Simulation summary

Task: estimate the DFT-HSE06 result for monoclinic Mg2C3 [C2/m] ((100) in-plane biaxial strain of -1.5%).
Answer: maximum first-shell C–neighbour separation r_max 1.317 Å and relative change in the (100) interplanar spacing 1.575 %

Task: estimate the DFT-HSE06 result for PdAg [Pmma].
Answer: computed bandgap energy 0.00 eV